Computed values

crystal; symmetry; method; calculated least direct gap [eV]; measured
half-Heusler TiNiSn; F-43m; RPBE; 1.18; -
beta-lithium gallate; -; PBEsol; 3.24; band gap 5.2 eV
Os2Si3 (osmium sesquisilicide); Pbcn, no. 60; revPBE+D3; 0.87; band gap 2.3 eV (Ru2Si3 type, orthorhombic, 300 K, direct)
cubic silver orthophosphate; -; r2SCAN0; 2.97; -